When the gas-phase dissociation HfCl(OEt)⁺ → Hf(OEt) + Cl⁺ is calculated with ωB97M-V//ωB97X-D3(BJ) (remark: not checked against measurements), the E_diss at 0 K is 11.35 eV. We ran ωB97M-V//ωB97X-D3(BJ) on the Mg(OH) + OH⁺ product channel in the gas-phase dissociation of Mg(OH)2⁺ (remark: not checked against measurements) and found that its E_diss at 0 K is 7.31 eV. When the gas-phase dissociation AlMe(OEt)⁺ → Al(OEt)⁺ + CH3 is calculated with ωB97M-V//ωB97X-D3(BJ) (remark: not checked against measurements), the E_diss at 0 K is 3.80 eV. When the gas-phase dissociation MoO(NMe2)2⁻ → Mo(NMe2)2 + O⁻ is calculated with ωB97M-V//ωB97X-D3(BJ) (remark: not checked against measurements), the E_diss at 0 K is 5.98 eV. When the gas-phase dissociation SiH3(OCH2CF3)⁺ (in loosely held pieces) → SiH2(OCH2CF3) + H⁺ is calculated with ωB97M-V//ωB97X-D3(BJ) (remark: not checked against measurements), the E_diss at 0 K is 7.06 eV. We ran ωB97M-V//ωB97X-D3(BJ) on LaCl2⁺ formation from gaseous LaCl3⁺ by neutral loss of Cl (remark: not checked against measurements) and found that its E_diss at 0 K is 1.12 eV. When elimination of a neutral F atom from the gas-phase C6F14⁺ cation, with rearrangement of the resulting CF3CF2CFCF2CF2CF3⁺ (parent molecule: perfluorohexane) is calculated with ωB97M-V//ωB97X-D3(BJ) (remark: not checked against measurements), the E_diss at 0 K is 2.36 eV. We ran ωB97M-V//ωB97X-D3(BJ) on the gas-phase reaction AsFCl2⁻ → AsFCl + Cl⁻ (remark: not checked against measurements) and found that its E_diss at 0 K is 1.34 eV. When the gas-phase dissociation LuOCl⁺ → LuCl⁺ + O is calculated with ωB97M-V//ωB97X-D3(BJ) (remark: not checked against measurements), the E_diss at 0 K is 3.98 eV. We ran ωB97M-V//ωB97X-D3(BJ) on gas-phase fragmentation of the PdH2⁻ anion to PdH⁻ and atomic hydrogen (remark: not checked against measurements) and found that its E_diss at 0 K is 2.36 eV. We ran ωB97M-V//ωB97X-D3(BJ) on IF2⁺ formation from gaseous IF3⁺ by neutral loss of F (remark: not checked against measurements) and found that its E_diss at 0 K is 1.73 eV. When the gas-phase dissociation ZnH(OH)⁺ → Zn(OH)⁺ + H is calculated with ωB97M-V//ωB97X-D3(BJ) (remark: not checked against measurements), the E_diss at 0 K is 1.53 eV. We ran ωB97M-V//ωB97X-D3(BJ) on the gas-phase dissociation CHClBrI⁺ (rearranged) → CClBrI + H⁺ (remark: not checked against measurements) and found that its E_diss at 0 K is 7.83 eV. We ran ωB97M-V//ωB97X-D3(BJ) on the gas-phase dissociation ZrCpCl⁻ → ZrCl⁻ + Cp (remark: not checked against measurements; a ground state's spin is unsure) and found that its E_diss at 0 K is 4.53 eV. We ran ωB97M-V//ωB97X-D3(BJ) on the gas-phase dissociation GeH(NH2)⁻ → Ge(NH2)⁻ + H (remark: not checked against measurements) and found that its E_diss at 0 K is 2.87 eV. When the gas-phase dissociation Nb(OH)2⁺ → Nb(OH) + OH⁺ is calculated with ωB97M-V//ωB97X-D3(BJ) (remark: not checked against measurements), the E_diss at 0 K is 11.58 eV. When Ag(PH3)⁺ formation from gaseous AgCl(PH3)⁺ by neutral loss of Cl is calculated with ωB97M-V//ωB97X-D3(BJ) (remark: not checked against measurements), the E_diss at 0 K is 0.73 eV. We ran ωB97M-V//ωB97X-D3(BJ) on gas-phase fragmentation of the GeFBr⁻ anion to GeBr⁻ and atomic fluorine (remark: not checked against measurements) and found that its E_diss at 0 K is 5.27 eV. When the gas-phase dissociation AlMe3(SMe2)⁺ → AlMe2(SMe2) + CH3⁺ is calculated with ωB97M-V//ωB97X-D3(BJ) (remark: not checked against measurements), the E_diss at 0 K is 5.52 eV. We ran ωB97M-V//ωB97X-D3(BJ) on the gas-phase dissociation AlH(OiPr)⁻ → AlH⁻ + OiPr (remark: not checked against measurements) and found that its E_diss at 0 K is 4.51 eV. When the gas-phase dissociation Fe(CO)4(CNMe)⁺ → Fe(CO)4⁺ + CNMe (CNMe: methyl isocyanide) is calculated with ωB97M-V//ωB97X-D3(BJ) (remark: not checked against measurements; far from the other functionals; the double hybrid and the other functionals disagree; a ground state's spin is unsure), the E_diss at 0 K is 2.03 eV. When the gas-phase reaction GeOI2⁻ → GeOI + I⁻ is calculated with ωB97M-V//ωB97X-D3(BJ) (remark: not checked against measurements), the E_diss at 0 K is 1.76 eV. When I⁺ formation from RuI⁺ by Ru loss in the gas phase is calculated with ωB97M-V//ωB97X-D3(BJ) (remark: not checked against measurements; includes a large, rough spin-orbit shift; an atom's spin-orbit lowering may be too small), the E_diss at 0 K is 5.05 eV. When the gas-phase dissociation Nb(O)Me3⁺ → NbMe3⁺ + O is calculated with ωB97M-V//ωB97X-D3(BJ) (remark: not checked against measurements), the E_diss at 0 K is 5.03 eV.